At the PBE level, Zr₄CN₃ in R-3m, No. 166 shows a density of electronic states g(E) within roughly 0.2 eV on either side of the Fermi level of 0.296 states/eV per atom. At the PBE+U level, Mn₁₁KO₁₇ in R3m, No. 160 shows a ΔEf of -1.9 eV atom⁻¹. At the PET-OMAD-S (machine-learned potential) level, GaScLuN₃ in I4mm, No. 107 shows a mean atomic volume of 11 A^3/atom. According to PBEsol, Zr₃Si₃N₈ in Pm, No. 6 (remark: doubtful) has a directionally averaged hole effective mass (harmonic mean) of 1.454 m0. At the LDA level, GaCuSeTe in I4mm, No. 107 shows a ΔEf of -0.1 eV atom⁻¹. According to PBEsol, TiZr₂HfSe₈ in Amm2, No. 38 has a mean atomic volume of 26 A^3/atom. According to WC, MnCd₄S₅ in R3m, No. 160 ((0001)-plane biaxial strain: -3%) has a mean atomic volume of 24 A^3/atom. At the r2SCAN level, wurtzite GaN in P6₃mc, No. 186 shows a lowest Γ-point phonon frequency excluding acoustic modes (imaginary reported as negative) of 136.7 cm⁻¹. At the PBEsol level, WZrK₂O₆ in P4/mmm, No. 123 (9 GPa) shows a mean atomic volume of 13 A^3/atom. At the HSE06 level, VBiO₄ in P4/nbm, No. 125 ((001)-plane biaxial strain: -2%) shows a calculated band gap of 2.3 eV. According to MACE-MPA-0 (machine-learned potential), SrGeO₃ in R32, No. 155 (5 GPa) has a lowest Γ-point phonon frequency excluding acoustic modes (imaginary reported as negative) of -59.58 cm⁻¹. According to PBEsol, cubic SnBaO₃ in Pm-3m, No. 221 has a G_Hill of 96.80 GPa, an E_Hill of 238.9 GPa, an elastic stiffness coefficient c11 of 280.3 GPa, an elastic stiffness coefficient c12 of 84.37 GPa and an elastic stiffness coefficient c44 of 96.04 GPa. As measured, SnBaO3 (Pm-3m) has a shear modulus of 99.9 GPa (cubic, ceramic) and a Young's modulus of 244 GPa (cubic, ceramic).